Simulation summary

Y6As5P [C2/m]
functional: r2SCAN meta-GGA
enthalpy of formation: -1.82 eV atom⁻¹

monoclinic Ta<sub>2</sub>La<sub>2</sub>O<sub>7</sub>F<sub>2</sub> [C2/m]
functional: r2SCAN meta-GGA
enthalpy of formation: -3.66 eV atom⁻¹